Computed values

With r2SCAN+U, we obtain for ZnNiMnO4 (Imma) a D_calc of 5.67 g cm⁻³ and a decomposition energy (negative if stable) of 20 meV/atom.